First-principles data

When an atomically thin sheet of ordered W₀.₅Mo₀.₅Te₂ (Pmma) (1 layer) is calculated with rVV10, the cleavage energy is 0.5 J/m².